Simulation summary

We ran r²SCAN on SnAlLaBaO6 [F-43m] (remark: or more) and found that its electron effective mass is 50.00 electron masses.

When ScTaC2 (scandium tantalum carbide) [I41/amd] is calculated with r²SCAN, the volume is 11.6 Å³ per atom.